Calculated properties

| Formula | Case | Functional | Remark | Adsorbate-induced VL shift vs. the surface before adsorption [eV] |
|---|---|---|---|---|
| amorphous Al2O3 with 7.2 F per nm² | intact adsorbed RuO4, coverage 0.90 per nm² | r2SCAN on r2SCAN+rVV10 geometries | one small patch, and a learned potential made the glass; the surface is metastable, as it has a lower form | -0.74 |
| clean (10-10) surface of wurtzite ZnO | reacted H2S (split into SH (on Zn) and H (on O)), adsorbate coverage of 0.75 per nm² | r2SCAN on r2SCAN+rVV10 geometries | other products may be lower | -0.13 |
| H/Si(110) (1 ML, one H on each top Si) | intact adsorbed RuO4, adsorbate coverage of 0.80 per nm² | r2SCAN on r2SCAN+rVV10 geometries | at best metastable, as a reacted form is lower; a bond of the surface opens | 0.50 |
| NH₂- and NH-covered beta-phase Si₃N₄(10-10) (4.5 and 4.5 per nm², respectively) | reacted O3 (split into H2NO (with NH2 from the slab, with no bond to the surface) and O2 (on Si)), adsorbate coverage of 0.76 per nm² | r2SCAN on r2SCAN+rVV10 geometries | other products may be lower | 0.38 |
| silanol-terminated SiO₂ (α-cristobalite, (101) face) with 4.9 single ≡Si–OH sites per nm² | adsorbed product of the step O-ZnMe* + O3 → O-Zn(OOOMe)* (earlier: ZnMe2 binds at O-H and loses Me as CH4), adsorbate coverage of 0.61 per nm² | r2SCAN on r2SCAN+rVV10 geometries | the product may have lower forms | -0.20 |
| monoclinic HfO₂(001) hydroxylated to 7.6 bridged OH groups/nm² | intact adsorbed HNMe2, adsorbate coverage of 0.95 per nm² | r2SCAN on r2SCAN+rVV10 geometries | - | -0.72 |